We ran r2SCAN+rVV10 on a Zn atom (in C2H5Zn; bonded to C, and to 2 O of the surface) of reacted ZnEt2 (split into C2H5Zn (on O) and C2H5 (on Al)) on clean amorphous Al2O3 (coverage = 0.90/nm2) (remark: one small patch, and a learned potential made the glass; other products may be lower) and found that its length of the Zn–C bond is 1.93 Å, its shortest Zn–O bond length to the surface is 1.97 Å, its longest adsorbate–surface Zn–O bond is 2.02 Å and its height z (z = 0 at the top heavy atom of the adsorbate-free surface) is 1.3 Å.